Simulation summary

1. HfSTe (space group P2_1/m, monoclinic), 2D sheet, N = 2 layers: DFT (LDA) (remark: doubtful) work function 5.2 eV